First-principles data

We ran r2SCAN+rVV10 on lithium on the vanadium site in CsCl-type VRu (1 in 16) and found that its substitution energy is -0.74 eV.

When the (0001) surface of Rh3Al4 (R-3m) (13.4 Å film) is calculated with r2SCAN meta-GGA, the surface energy is 1.62 J m-2.

We ran DFT (PBEsol) on the (100) Ni2InSn2 surface (Pmmn, no. 59) (4.4 Å film) and found that its electronic density of states near the Fermi level (within about 0.2 eV) is 0.677 states/eV per atom.

We ran DFT (PBEsol) on the (11-20) Sr2CN2F2 surface (P-3m1, no. 164) (6.0 Å film) and found that its surface energy is 0.58 J m-2.

When Ba2Ir2SnSi (P4mm, no. 99) is calculated with r2SCAN meta-GGA, the electronic density of states near the Fermi level (within about 0.4 eV) is 0.548 states/eV per atom.

When cadmium on the magnesium site in gamma-Mg2GeO4 (1 in 16) is calculated with r2SCAN meta-GGA (remark: doubtful), the substitution energy is 4.30 eV.

We ran DFT (PBEsol) on the (11-20) surface of U2PN2 (P-3m1) (5.6 Å film) and found that its electronic density of states near the Fermi level (within about 0.2 eV) is 1.730 states/eV per atom and its near-E_F spin polarization is 79.01 %.

We ran HSE06 hybrid DFT on a sheet of ScInTe3 (Cmc21, no. 36) (2 layers) and found that its electron affinity is 4.38 eV.

We ran r2SCAN+D3(BJ) on Mo2Re2S5TeSe2 (Pm, no. 6) and found that its formation enthalpy is -0.59 eV/atom.

We ran r2SCAN meta-GGA on MgBe2Hg9S6Te6 (Cm) and found that its formation enthalpy is -0.34 eV/atom.

When a sheet of Pb3CdSSe3 is calculated with DFT-LDA (remark: doubtful), the electron affinity is 3.86 eV.

When a neutral Cu-on-Zn antisite (13-fold site) in Au2CuZn4 (R-3m) (28-atom cell, from the pure elements) is calculated with DFT (PBEsol), the formation energy E_f is 0.33 eV.